Simulation summary

Mo3Ag (Cmmm); PBEsol; transverse speed of sound in a polycrystal: 2.301 km/s; elastic Debye temperature: 309.5 K
Be1 Cd4 Se6 Zn1 (#8); HSE06; transverse speed of sound in a polycrystal: 2.010 km/s; elastic Debye temperature: 227.8 K
Ge4 Hf1 Sb4 Zr3 (#107); PET-OMAD-S (machine-learned potential); transverse speed of sound in a polycrystal: 2.902 km/s; elastic Debye temperature: 349.4 K
ordered Sr0.5Ca0.5S3 (#81); PET-OMAD-S (machine-learned potential); transverse speed of sound in a polycrystal: 2.857 km/s; elastic Debye temperature: 346.8 K